{"formula": "RbRhS2", "sg": "R3m", "xc": "r²SCAN", "cell length a [Å]": 3.692, "c [Å]": 21.54, "D_calc [g/cm3]": 4.947, "average nearest-neighbor distance [Å]": 2.615}
{"formula": "Cu2 O4 Si1", "sg": "#122", "xc": "r²SCAN", "remark": "without LO-TO splitting", "maximum zone-center phonon frequency (no LO-TO splitting) [cm⁻¹]": 896}
{"formula": "Au1 Pd1", "sg": "#164", "xc": "r²SCAN", "DOS near E_F (about ±0.2 eV) [states/eV per atom]": 0.963, "average band velocity magnitude at E_F [10⁵ m/s]": 3.658, "polarization-averaged intraband plasma energy [eV]": 5.653, "ω_p (basal plane) [eV]": 5.790, "unscreened plasma frequency along c [eV]": 5.369, "ρ_0λ averaged over transport directions [10⁻¹⁶ Ω m²]": 9.206}
{"formula": "Ga1 Ge1 Na1 S4", "sg": "#82", "xc": "PET-OMAD-S (machine-learned potential)", "compression modulus [GPa]": 24}
{"formula": "Ag2HgHfSTe3", "sg": "Cm", "xc": "PBEsol", "isotropic shear modulus μ (Hill approximation) [GPa]": 8.55, "isotropic Young's modulus in the Voigt–Reuss–Hill (VRH) scheme [GPa]": 23.58, "Hill-averaged Poisson ratio": 0.379, "polycrystalline P-wave velocity [km/s]": 2.489, "polycrystalline shear wave velocity [km/s]": 1.100}
{"formula": "Al2 B1 Ga1 P4", "sg": "#6", "xc": "PBEsol", "remark": "doubtful", "ε_∞ (isotropic average)": 9.825, "mean long-wavelength refractive index": 3.134}
{"formula": "C1 Si6 Sn1", "sg": "#111", "case": "+1.2% biaxial strain in the (001) plane", "xc": "r²SCAN", "cell length a [Å]": 5.405, "c [Å]": 5.180, "D_calc [g/cm3]": 3.284, "average nearest-neighbor distance [Å]": 2.176, "shortest Sn nearest-neighbour distance [Å]": 2.507, "longest center-to-vertex distance in the Sn coordination polyhedron [Å]": 2.507}
{"formula": "AuNi2Si", "sg": "I4/mcm", "xc": "PBEsol", "ρ_ph(300 K) in the ab plane [micro-ohm cm]": 23.05, "c-axis ρ_e-ph at 300 K [micro-ohm cm]": 14.97, "λ_ep": 0.317, "mean free path l_e of conduction electrons at 300 K [nm]": 5.875}
{"formula": "Al2 Ni1 Ti1", "sg": "#123", "xc": "LDA", "E_form [eV atom⁻¹]": -0.59}
{"formula": "Hf2CoN", "sg": "Cmcm", "case": "-2.4% uniaxial strain along [010], other dimensions held", "xc": "r²SCAN", "DOS near E_F (about ±0.2 eV) [states/eV per atom]": 0.610, "energy difference ΔE with respect to the unstrained lattice [meV atom⁻¹]": 8.636, "σ_uniaxial (tensile > 0) [GPa]": -8.683}
{"formula": "potassium dioxodithiomolybdate", "sg": "#15", "xc": "PBEsol", "volume per atom [Å^3/atom]": 22.9}
{"formula": "Mo1 Nb6 Pd1", "sg": "#139", "xc": "PBEsol", "calculated E_g [eV]": 0.00}